We ran r2SCAN+D3(BJ) on HfGe2Si3N8 (Pm, no. 6) and found that its mean electronic relative permittivity is 4.782 and its long-wavelength refractive index (mean over directions) is 2.187.
When the (11-20) surface of PbHgS2 (R3m) (6.1 Å film) is calculated with HSE06@PBE, the calculated band gap is 2.12 eV.
We ran PET-OMat-S+D3(BJ) (machine-learned potential) on CsKAg4Cl4IBr (Pm, no. 6) (remark: doubtful: it relaxed to a cell whose proportions differ from the given one's by over 8%) and found that its transverse speed of sound in a polycrystal is 1.053 km/s and its elastic Debye temperature is 114.1 K.
When the (001) surface of Ta2WSi6 (C222, no. 21) (t_film = 19.7 Å) is calculated with DFT (PBE), the mean distance to the nearest neighbour is 2.555 Å, the distance between the film's outermost nuclei is 17.66 Å and the shortest distance between two atoms is 2.521 Å.
When the (001) surface of m-zirconium oxide (t_film = 7.8 Å) is calculated with DFT (PBE) (remark: doubtful: it includes the strain energy of another functional's geometry), the surface energy is 1.13 J/m². As measured, ZrO2 (monoclinic, P21/c) has a mean surface energy of 2.9 J/m² (surface enthalpy, hydrated surface, averaged over facets, calorimetry on nanoparticles).
When a sheet of Bi2Sb2SeTe5 (Pm) (3 layers) is calculated with rVV10 (remark: doubtful), the ionization potential is 5.02 eV.
When the (010) surface of NaAgCo2O4 (C2/m, no. 12) (t_film = 7.2 Å) is calculated with DFT (PBE) (remark: doubtful: the cell isn't fully relaxed), the ionization potential is 3.72 eV.
We ran r2SCAN+rVV10 on an isolated sheet of SnPtSe4 (P2/m, no. 10) (2 layers thick) and found that its ionization potential is 5.79 eV.